Calculated properties

| crystal | system | functional | remark | log10 k$_{fwd}$ (s⁻¹ per site, unit coverages) at 200 °C | log10 k$_{fwd}$ (s⁻¹ per site, unit coverages) at 300 °C | log10 k$_{fwd}$ (s⁻¹ per site, unit coverages) at 400 °C | log10 of the site-normalized backward rate constant in s⁻¹ at unit coverages, 300 °C |
|---|---|---|---|---|---|---|---|
| the reaction Ru(Me-amd)* + O* → Ru(CH3NC(CH3)NCH2)* + OH* on Ru(10-11) | Me-amd: N,N'-dimethylacetamidinate | harmonic transition-state theory on optB88-vdW//rev-vdW-DF2 | the same calculation in rev-vdW-DF2 missed its lab check on barriers | -1.9 | 0.6 | 2.4 | 1.6 |